Calculated properties

## MgYCuP2 (P3m1), (11-20) surface, 16.0 Å film
PET-OMat-S (machine-learned potential) results
surface energy γ: 1.00 J m-2

## TiW2 (I4/mmm), (100) surface, 11.0 Å film
PBEsol results
surface energy γ: 3.43 J m-2

## LaRuGe$_{3}$(100) surface (I4mm, no. 107), 4.4 Å thick layer
MACE-MPA-0 (machine-learned potential) results
surface energy γ: 0.98 J m-2

## Ba$_{2}$Sr$_{6}$Ca(110) surface (C2/m, no. 12), 10.8 Å thick layer
r2SCAN results
surface energy γ: 0.42 J m-2

## Sr$_{2}$SiO$_{4}$(010) surface (P2$_{1}$/m, no. 11), 14.2 Å thick layer
HSE06 results
surface energy γ: 0.63 J m-2

## RhAl3 (P63/mmc), (0001) surface, 3.9 Å film
PBEsol results
surface energy γ: 1.75 J m-2

## CsRbBr$_{2}$F$_{2}$(100) surface (I4mm, no. 107), 4.2 Å thick layer
PET-MAD-S 1.6 (machine-learned potential) results
surface energy γ: 0.24 J m-2

## TiTaCN(11-20) surface (R3m, no. 160), 9.2 Å thick layer
SevenNet-l3i5 (machine-learned potential) results
surface energy γ: 2.51 J m-2

## Ca$_{2}$Pd$_{6}$Sb(100) surface (C2/m, no. 12), 9.5 Å thick layer
LDA results
remark: doubtful: it includes the strain energy of another functional's geometry
surface energy γ: 1.45 J m-2

## TaW2Mo (Imm2), (010) surface, 4.5 Å film
HSE06 results
remark: doubtful: it includes the strain energy of another functional's geometry
surface energy γ: 3.34 J m-2

## Nb$_{5}$Al$_{3}$(101) surface (I4/mcm, no. 140), 6.8 Å thick layer
HSE06 results
remark: doubtful: it includes the strain energy of another functional's geometry
surface energy γ: 2.34 J m-2

## Sr$_{2}$FeO$_{3}$(001) surface (Immm, no. 71), 12.4 Å thick layer
HSE06 results
remark: doubtful: it includes the strain energy of another functional's geometry
surface energy γ: 0.67 J m-2

## Au$_{2}$InSn(100) surface (Pmmn, no. 59), 8.5 Å thick layer
r2SCAN+SOC results
remark: doubtful: it includes the strain energy of another functional's geometry
surface energy γ: 0.79 J m-2

## CdSn$_{4}$Se$_{5}$(100) surface (I4/m, no. 87), 14.0 Å thick layer
PBEsol results
surface energy γ: 0.38 J m-2

## ScZrP2 (R-3m), (11-20) surface, 3.7 Å film
HSE06 results
remark: doubtful: it includes the strain energy of another functional's geometry
surface energy γ: 1.47 J m-2

## VPd$_{3}$(111) surface (Pm-3m, no. 221), 11.1 Å thick layer
PBEsol results
surface energy γ: 1.86 J m-2

## MgZr5Zn4 (P4/mmm), (101) surface, 6.5 Å film
r2SCAN+SOC results
remark: doubtful: it includes the strain energy of another functional's geometry
surface energy γ: 1.78 J m-2

## orthorhombic LaTiO$_{3}$(100) surface, 11.2 Å thick layer
PBEsol results
surface energy γ: 1.24 J m-2

## RhNi3Si2 (Pmc21), (110) surface, 9.6 Å film
PBEsol results
surface energy γ: 2.69 J m-2

## AcTlSe2 (R-3m), (11-20) surface, 11.3 Å film
r2SCAN+SOC results
remark: doubtful: it includes the strain energy of another functional's geometry
surface energy γ: 0.62 J m-2

## Hf$_{3}$Fe$_{2}$Cu(110) surface (P4/mmm, no. 123), 4.4 Å thick layer
SevenNet-0 (machine-learned potential) results
surface energy γ: 1.80 J m-2

## SrMgPd (Pnma), (100) surface, 15.0 Å film
HSE06 results
remark: doubtful: it includes the strain energy of another functional's geometry
surface energy γ: 0.81 J m-2

## YPdAl (Pnma), (001) surface, 11.5 Å film
MS1 results
remark: doubtful: it includes the strain energy of another functional's geometry
surface energy γ: 1.51 J m-2

## LaPt$_{2}$B$_{2}$C(100) surface (I4/mmm, no. 139), 7.7 Å thick layer
PBEsol results
surface energy γ: 1.95 J m-2